Computed values

SiGe (No. 156), (112̄0)-oriented surface, slab thickness 3.9 Å, H-passivated | GLLB-SC | calculated E_g: 3.21 eV [experiment: Si0.5Ge0.5 (alloy, amorphous): optical gap = 1.43 eV (film, hydrogenated a-Si,Ge:H, about 50 at.% Ge, magnetron sputtered, Tauc plot)]
AlN, nanosheet | DFT-PBEsol | electron affinity (EA): 2.46 eV
Pb₅S₂Se₃ (No. 12), Al substitutional on Pb (Al_Pb) (next to 3 S and 3 Se), 1/15 substitution | PET-OMat-S (machine-learned potential) | ΔE_sub: -0.04 eV
Zn₃CdO₄ (No. 156) | DFT-PBEsol | unit cell dimension a: 3.291 Å | unit-cell edge length c: 10.87 Å
C (Fd-3m), (110) surface, 5.1 Å film, hydrogen-capped | DFT-PBE | E_surf with the bulk solid and H₂ molecules as reference states: -0.805 J/m2
Mg2AlN2I (I-4m2), neutral N vacancy, 30-atom cell, from the pure elements | DFT-r2SCAN | formation energy: 3.97 eV
GeGa₂Te₄ (No. 160), nanosheet, number of layers: 1 | DFT-r2SCAN (remark: doubtful) | electron work function: 4.87 eV
Sn₄Pb₂S₃Se₃ (No. 6), P substitutional on Se (P_Se) (site 1 of 3), 1/6 substitution | DFT-PBEsol (remark: doubtful) | ΔE_sub: 1.09 eV
Hf5Ga3 (P63/mcm), Ge substituting for Ga, 8.33% Ge | AM05 | DOS near E_F (about ±0.4 eV): 0.673 states/eV per atom
Co₂TiHfSb₂ (No. 160) | DFT-PBEsol | G_H: 85.43 GPa | Hill Young's modulus E_H: 216.6 GPa | single-crystal elastic constant C11: 265.8 GPa | single-crystal elastic constant C12: 95.84 GPa
NbTiSi₄ (No. 38) | rVV10 | DOS near E_F (about ±0.4 eV): 0.395 states/eV per atom
ZrHf₃Se₈ (No. 12), nanosheet, number of layers: 1 | HSE06@PBE | calculated E_g (direct): 1.427 eV
spinel Sn₃N₄ (No. 227), neutral missing Sn atom (v_Sn) (6-fold site), 28-atom supercell | DFT-PBEsol | total magnetization of the cell: 4.002 μB | max. atomic spin moment m_s: 0.405 μB
NiAs-type CuSn (No. 194), (112̄0)-oriented surface, film thickness 4.1 Å | DFT-PBE | DOS near E_F (about ±0.2 eV): 0.533 states/eV per atom
Al₂GaPAs₂ (No. 156), neutral Al-on-P antisite (Al_P), 24-atom cell, μ_i = μ_i(pure element) | DFT (LDA) (remark: doubtful: it includes the strain energy of another functional's geometry) | formation energy: 3.32 eV
Ge₃Sn (No. 12), (1 1 0)-oriented surface, slab thickness 8.0 Å, H-passivated | WC | electron affinity (EA): 3.52 eV